crystal  system  functional  remark  result
CHF$_3$ adsorption complex on hydroxylated rutile SnO$_2$(110) (4.7 terminal OH/nm², 4.7 bridging OH/nm²)  adsorbed as the whole molecule, 0.78 per square nanometre  rev-vdW-DF2//r2SCAN+rVV10  not checked against measurements; depends on the slab's thickness  adsorption energy (negative if bound) -0.26 eV
HI adsorbed on RhSi(011) (MnP type, b < a < c setting) with Si termination  -  optB88-vdW//rev-vdW-DF2  the same calculation in rev-vdW-DF2 missed its lab check; some starts fell apart, so it may be short-lived  adsorption energy E$_{ads}$ (negative = bound) -0.50 eV
HNMe2 adsorbed on bare bixbyite Y2O3(111)  adsorbed as the whole molecule, 0.52 per square nanometre  rev-vdW-DF2//r2SCAN+rVV10  -  adsorption energy (negative if bound) -1.13 eV
SiH$_4$ adsorbed on amorphous SiO$_2$ (OSiMe3: 2.1 nm⁻², OH: 2.1 nm⁻²)  adsorbed as the whole molecule, 0.69 per square nanometre  r2SCAN+rVV10  not checked against measurements; distant slab atoms move, so it may depend on the cell's size; one small patch, and a learned potential made the glass; the surface is metastable, as it has a lower form  adsorption energy (negative if bound) -0.31 eV
SiMe3(NHSiMe3) adsorbed on TiN(111), with a full layer of O in the places of the next N, and H on one O in three  adsorbed as the whole molecule, 0.62 per square nanometre  r2SCAN+rVV10  not checked against measurements; an idealized termination  adsorption energy (negative if bound) -1.04 eV
SiCl2 adsorbed on Si-terminated tetragonal MoSi2(112) precovered with 3.2 CH per nm²  surface cell area 1.24 nm²  rev-vdW-DF2  this method missed its lab check on clean surfaces; the surface itself rearranges  adsorption energy E$_{ads}$ (negative = bound) -2.39 eV; adsorption energy penalty vs. the clean surface (positive = weaker binding) -0.25 eV
hydroxylated anatase TiO$_2$(001) (4.7 terminal OH per nm²) with adsorbed COS  adsorbed as the whole molecule, 0.78 per square nanometre  ωB97M-V//r2SCAN+rVV10  not checked against measurements; the real surface's reconstruction is left out  adsorption energy (negative if bound) -0.44 eV
Zn(C5H7O2)2 on hydroxylated α-Al$_2$O$_3$(0001) with 15.3 bridging OH per nm²  adsorbed as the whole molecule, 0.73 per square nanometre  HSE06-D3//r2SCAN+rVV10  not checked against measurements  adsorption energy (negative if bound) -2.14 eV
SiMe4 adsorbed on AlN(0001), with NH2 on three in four of the top Al atoms and NH3 on the rest  adsorbed as the whole molecule, 1.00 per square nanometre  RPBE-D3//r2SCAN+rVV10  not checked against measurements; the slab has an unscreened polarization field  adsorption energy (negative if bound) -0.42 eV
SiH$_3$N(C(CH$_3$)(NCH(CH$_3$)$_2$))(CH(CH$_3$)$_2$) on a CoSi(100) surface with Co and Si atoms in its terminating layer  -  r2SCAN+rVV10//rev-vdW-DF2  the same calculation in rev-vdW-DF2 missed its lab check; some starts fell apart, so it may be short-lived; the slab's lower magnetic state isn't used  adsorption energy E$_{ads}$ (negative = bound) -2.86 eV; formation energy relative to CH$_4$(g), NH$_3$(g), SiH$_4$(g) and H$_2$(g) 4.54 eV
SbCl$_3$ on an otherwise clean Cu(111) surface  adsorbed as the whole molecule, 1.14 per square nanometre  r2SCAN+rVV10  this method missed its lab check; at best metastable, as a reacted form is lower in r2SCAN+rVV10  adsorption energy (negative if bound) -1.04 eV
N$_2$ on Ni-terminated δ-Ni$_2$Si(100), axes b < a < c  -  r2SCAN+rVV10//rev-vdW-DF2  the same calculation in rev-vdW-DF2 missed its lab check  adsorption energy E$_{ads}$ (negative = bound) -1.02 eV; E$_{form}$ using NH$_3$ gas and H$_2$ gas as references 0.97 eV